First-principles data

LDA predicts that PbSi$_4$C (P3m1, No. 156) has a density of states within about 0.4 eV of the Fermi energy of 0.224 states/eV per atom.
PBEsol predicts that In2AlPAs2 (P-3m1) has an atomic volume of 20.4 Å3/atom.
r2SCAN predicts that Nb$_3$SnPb$_2$O$_9$ (Cmmm, No. 65) (+2.25% shear strain between [100] and [001]) has a mean nearest-neighbour (NN) spacing of 2.188 angstrom, a minimum first-shell coordination distance d$_{min}$ of Sn of 2.845 angstrom and a longest Sn bond length in the first coordination shell of 2.889 angstrom.
r2SCAN predicts that NbLaCa$_2$O$_6$ (P2$_1$/c, No. 14) has an atomic volume of 14.0 Å3/atom.
SCAN+rVV10 gives RuCoCaGe$_2$ (I-4m2, No. 119) (+1.6% uniaxial strain along [001]) a density of states within about 0.2 eV of the Fermi energy of 0.572 states/eV per atom.
PBEsol predicts that Pd5Zn4Al (P4/mmm) has a lowest zone-center optical phonon frequency (negative if imaginary) of 63.04 cm^-1.
r2SCAN predicts that Zn$_2$Cd$_5$Se$_2$Te$_5$ (R3m, No. 160) (+2.4% uniaxial strain along [0001]) has an atomic volume of 31.8 Å3/atom.
PET-OMat-S+D3(BJ) (machine-learned potential) gives LiCuHgSiS4 (I-4) (remark: without LO-TO splitting) a highest optical phonon frequency at Γ of 521 cm^-1.
PBEsol gives keatite (SiO2) (P43212) (-1.5% uniaxial strain along [110]) a computed VBM–CBM gap of 5.62 eV. Measurements on unstrained SiO2 (quartz, P3121) find a band gap of 9.0 eV (approximate).
PBEsol gives AgNiCr$_2$ (P4/mmm, No. 123) (on the lattice of Cr2NiCu) a mean nearest-neighbour (NN) spacing of 2.417 angstrom and a ⟨d$_{NN}$⟩ (Ag site, 12-fold coordination) of 2.513 angstrom.
PET-MAD-S 1.6+D3(BJ) (machine-learned potential) predicts that Pt$_2$Hf$_2$S$_3$Se$_5$ (P3m1, No. 156) (+2% uniaxial strain along [1-100], other dimensions held) has a strain energy E$_s$ of 3.570 meV atom⁻¹ and an applied uniaxial stress (σ > 0 for tension) of 2.564 GPa.
LDA predicts that BiPd$_6$Ti (P4/mmm, No. 123) (remark: doubtful: it includes the strain energy of another functional's geometry) has a formation energy per atom of -0.44 eV atom⁻¹.
PET-OMat-S (machine-learned potential) gives Au7Ni (I4/mmm) (remark: without LO-TO splitting) a highest optical phonon frequency at Γ of 154 cm^-1.
EAM (force field) predicts that Co2PdNi2 (C2/m) has a lowest zone-center optical phonon frequency (negative if imaginary) of 121.0 cm^-1.
BLYP predicts that CaSr$_3$Se$_4$ (Pm-3m, No. 221) has an atomic volume of 31.5 Å3/atom.
SCAN+rVV10 predicts that Fe$_2$NpSi$_2$ (I4/mmm, No. 139) has a density of states within about 0.2 eV of the Fermi energy of 0.668 states/eV per atom, a DOS spin polarization near E$_F$ of 36.32 % and a maximum local spin moment of 3.032 μ_B.